Simulation summary

[PBE+D3(BJ)] S4VW (P-6m2): density of states within about 0.4 eV of the Fermi level = 0.299 states/eV per atom, spin polarisation near the Fermi level = -18.92 %, largest spin moment on one atom = 0.678 μB
[DFT (PBEsol)] Al4CuRu (I422), C_i[0] center, 24-atom simulation cell: density of states within about 0.4 eV of the Fermi level = 0.412 states/eV per atom
[rVV10] NbSe4W (P-6m2), P_Se center (next to 3 W), with 25% phosphorus (remark: doubtful): density of states within about 0.4 eV of the Fermi level = 0.667 states/eV per atom
[rev-vdW-DF2] NbS2Se2W (P-6m2), Nb_W[0] center, 24-atom simulation cell (remark: doubtful): density of states within about 0.4 eV of the Fermi level = 0.515 states/eV per atom
[r2SCAN meta-GGA] Mo7N8W (Pmm2), Sn_Mo center (site 3 of 5), 1 of 14 replaced: density of states within about 0.4 eV of the Fermi level = 0.374 states/eV per atom
[PBE+D3(BJ)] S3Sn2Te (P3m1), Vac_S[0] center (site 1 of 3), 24-atom simulation cell: density of states within about 0.4 eV of the Fermi level = 0.288 states/eV per atom
[vdW-DF] Ge8Mo2NiTi (Pm): density of states within about 0.4 eV of the Fermi level = 0.409 states/eV per atom
[r2SCAN meta-GGA] TiTa3Al2C2 (P3m1), N substituting for C (next to 6 Ta), 1 in 8: density of states within about 0.4 eV of the Fermi level = 0.333 states/eV per atom
[revTPSS] V3TaNb2C6 (P-6): density of states within about 0.4 eV of the Fermi level = 0.501 states/eV per atom
[DFT (PBE)] C3Hf4N (R-3m), N_C[0] center (site 2 of 2), 32-atom simulation cell: density of states within about 0.4 eV of the Fermi level = 0.182 states/eV per atom
[DFT (PBEsol)] HfN4TiZr2 (Pmm2): density of states within about 0.4 eV of the Fermi level = 0.345 states/eV per atom
[r²SCAN+SOC] ThCr2Si2-type As2LaPd2, Au_Pd center, 1 of 10 replaced: density of states within about 0.4 eV of the Fermi level = 0.321 states/eV per atom